We ran PET-MAD, harmonic, on a structure that the potential relaxed and DFT didn't on orthorhombic LaRhB in Cmmm and found that its minimum optical mode frequency at Γ from a machine-learning force field (MLFF, imaginary modes negative) is 7 1/cm, its highest zone-centre mode wavenumber from an ML force field neglecting LO/TO splitting is 1141 1/cm, its phonon ω_min over cell-doubling q (ML potential, < 0 if imaginary) is 3 1/cm, its frequency of the most unstable phonon mode with a machine-learned interatomic potential (negative, or 0 if all modes are stable) is 0 1/cm, its maximum phonon frequency (machine-learning potential) is 1141 1/cm and its mean phonon frequency ⟨ω⟩ (MLIP) is 255 1/cm. We ran PET-OMat, harmonic, on a structure that the potential relaxed and DFT didn't on BaRh2SiS6 in C2 and found that its minimum optical mode frequency at Γ from a machine-learning force field (MLFF, imaginary modes negative) is 39 1/cm, its highest zone-centre mode wavenumber from an ML force field neglecting LO/TO splitting is 584 1/cm, its phonon ω_min over cell-doubling q (ML potential, < 0 if imaginary) is 15 1/cm, its frequency of the most unstable phonon mode with a machine-learned interatomic potential (negative, or 0 if all modes are stable) is 0 1/cm, its maximum phonon frequency (machine-learning potential) is 596 1/cm and its mean phonon frequency ⟨ω⟩ (MLIP) is 232 1/cm. When orthorhombic Cu2Co3O4 in Pca21 is calculated with PET-OMat, harmonic, on a structure that the potential relaxed and DFT didn't, the minimum optical mode frequency at Γ from a machine-learning force field (MLFF, imaginary modes negative) is 19 1/cm, the highest zone-centre mode wavenumber from an ML force field neglecting LO/TO splitting is 666 1/cm, the phonon ω_min over cell-doubling q (ML potential, < 0 if imaginary) is 10 1/cm, the frequency of the most unstable phonon mode with a machine-learned interatomic potential (negative, or 0 if all modes are stable) is 0 1/cm, the maximum phonon frequency (machine-learning potential) is 666 1/cm and the mean phonon frequency ⟨ω⟩ (MLIP) is 279 1/cm. We ran PET-MAD, harmonic, on a structure that the potential relaxed and DFT didn't on TaCO4 in P42/mnm and found that its minimum optical mode frequency at Γ from a machine-learning force field (MLFF, imaginary modes negative) is 20 1/cm, its highest zone-centre mode wavenumber from an ML force field neglecting LO/TO splitting is 1763 1/cm, its phonon ω_min over cell-doubling q (ML potential, < 0 if imaginary) is 8 1/cm, its frequency of the most unstable phonon mode with a machine-learned interatomic potential (negative, or 0 if all modes are stable) is 0 1/cm, its maximum phonon frequency (machine-learning potential) is 1763 1/cm and its mean phonon frequency ⟨ω⟩ (MLIP) is 507 1/cm. We ran PET-OMat, harmonic, on a structure that the potential relaxed and DFT didn't on Ca2Gd2O5 in C2/m and found that its minimum optical mode frequency at Γ from a machine-learning force field (MLFF, imaginary modes negative) is 18 1/cm, its highest zone-centre mode wavenumber from an ML force field neglecting LO/TO splitting is 547 1/cm, its phonon ω_min over cell-doubling q (ML potential, < 0 if imaginary) is 11 1/cm, its frequency of the most unstable phonon mode with a machine-learned interatomic potential (negative, or 0 if all modes are stable) is 0 1/cm, its maximum phonon frequency (machine-learning potential) is 579 1/cm and its mean phonon frequency ⟨ω⟩ (MLIP) is 270 1/cm. We ran PET-MAD, harmonic, on a structure that the potential relaxed and DFT didn't on Ba2HfReN5 in I4/mmm and found that its minimum optical mode frequency at Γ from a machine-learning force field (MLFF, imaginary modes negative) is 60 1/cm, its highest zone-centre mode wavenumber from an ML force field neglecting LO/TO splitting is 917 1/cm, its phonon ω_min over cell-doubling q (ML potential, < 0 if imaginary) is 48 1/cm, its frequency of the most unstable phonon mode with a machine-learned interatomic potential (negative, or 0 if all modes are stable) is 0 1/cm, its maximum phonon frequency (machine-learning potential) is 925 1/cm and its mean phonon frequency ⟨ω⟩ (MLIP) is 322 1/cm. We ran PET-MAD, harmonic, on a structure that the potential relaxed and DFT didn't on trigonal W5AuBi in P3m1 and found that its minimum optical mode frequency at Γ from a machine-learning force field (MLFF, imaginary modes negative) is 5 1/cm, its highest zone-centre mode wavenumber from an ML force field neglecting LO/TO splitting is 179 1/cm, its phonon ω_min over cell-doubling q (ML potential, < 0 if imaginary) is 1 1/cm, its frequency of the most unstable phonon mode with a machine-learned interatomic potential (negative, or 0 if all modes are stable) is 0 1/cm, its maximum phonon frequency (machine-learning potential) is 203 1/cm and its mean phonon frequency ⟨ω⟩ (MLIP) is 127 1/cm. When trigonal Ti2Ru2Si in P-3m1 is calculated with PET-MAD, harmonic, on a structure that the potential relaxed and DFT didn't, the minimum optical mode frequency at Γ from a machine-learning force field (MLFF, imaginary modes negative) is 24 1/cm, the highest zone-centre mode wavenumber from an ML force field neglecting LO/TO splitting is 410 1/cm, the phonon ω_min over cell-doubling q (ML potential, < 0 if imaginary) is 11 1/cm, the frequency of the most unstable phonon mode with a machine-learned interatomic potential (negative, or 0 if all modes are stable) is 0 1/cm, the maximum phonon frequency (machine-learning potential) is 439 1/cm and the mean phonon frequency ⟨ω⟩ (MLIP) is 231 1/cm. We ran a learned potential, harmonic, on a structure that the potential relaxed and DFT didn't on monoclinic Bi2O3 in P21 and found that its minimum optical mode frequency at Γ from a machine-learning force field (MLFF, imaginary modes negative) is 26 1/cm, its highest zone-centre mode wavenumber from an ML force field neglecting LO/TO splitting is 583 1/cm, its phonon ω_min over cell-doubling q (ML potential, < 0 if imaginary) is -36 1/cm, its frequency of the most unstable phonon mode with a machine-learned interatomic potential (negative, or 0 if all modes are stable) is -36 1/cm and its maximum phonon frequency (machine-learning potential) is 650 1/cm. We ran PET-MAD, harmonic, on a structure that the potential relaxed and DFT didn't on monoclinic Ir2MoO7 in P21/c and found that its minimum optical mode frequency at Γ from a machine-learning force field (MLFF, imaginary modes negative) is 12 1/cm, its highest zone-centre mode wavenumber from an ML force field neglecting LO/TO splitting is 1000 1/cm, its phonon ω_min over cell-doubling q (ML potential, < 0 if imaginary) is 4 1/cm, its frequency of the most unstable phonon mode with a machine-learned interatomic potential (negative, or 0 if all modes are stable) is 0 1/cm, its maximum phonon frequency (machine-learning potential) is 1000 1/cm and its mean phonon frequency ⟨ω⟩ (MLIP) is 403 1/cm. We ran PET-MAD, harmonic, on a structure that the potential relaxed and DFT didn't on monoclinic MgSi2Se5 in C2/m and found that its minimum optical mode frequency at Γ from a machine-learning force field (MLFF, imaginary modes negative) is 48 1/cm, its highest zone-centre mode wavenumber from an ML force field neglecting LO/TO splitting is 483 1/cm, its phonon ω_min over cell-doubling q (ML potential, < 0 if imaginary) is 17 1/cm, its frequency of the most unstable phonon mode with a machine-learned interatomic potential (negative, or 0 if all modes are stable) is 0 1/cm, its maximum phonon frequency (machine-learning potential) is 503 1/cm and its mean phonon frequency ⟨ω⟩ (MLIP) is 205 1/cm. When LaSc2NbS6 in Cmcm is calculated with PET-MAD, harmonic, on a structure that the potential relaxed and DFT didn't, the minimum optical mode frequency at Γ from a machine-learning force field (MLFF, imaginary modes negative) is 22 1/cm, the highest zone-centre mode wavenumber from an ML force field neglecting LO/TO splitting is 414 1/cm, the phonon ω_min over cell-doubling q (ML potential, < 0 if imaginary) is 12 1/cm, the frequency of the most unstable phonon mode with a machine-learned interatomic potential (negative, or 0 if all modes are stable) is 0 1/cm, the maximum phonon frequency (machine-learning potential) is 414 1/cm and the mean phonon frequency ⟨ω⟩ (MLIP) is 224 1/cm.